First-principles data

Calculations on PtHfTe$_4$ (P2/m, #10) with LAK yield a mean density of states in a window of roughly ±0.2 eV centred on E$_F$ of 0.208 states/eV per atom.
With r²SCAN, we obtain for SrCuP (P63/mmc) (remark: doubtful) a mean density of states in a window of roughly ±0.2 eV centred on E$_F$ of 0.041 states/eV per atom.
Calculations on NbS$_2$ (P-3m1, #164) (8 GPa) with PBE+D3(BJ) yield a mean density of states in a window of roughly ±0.2 eV centred on E$_F$ of 0.463 states/eV per atom, a ⟨v$_F$⟩ of 5.618 10⁵ m/s and an enthalpy difference with respect to the 2H (trigonal prismatic) structure of -8.49 meV/atom.
Calculations on RuNi2Sn (Fm-3m) with GGA-PBE yield a mean density of states in a window of roughly ±0.2 eV centred on E$_F$ of 1.302 states/eV per atom and a ⟨v$_F$⟩ of 1.539 10⁵ m/s.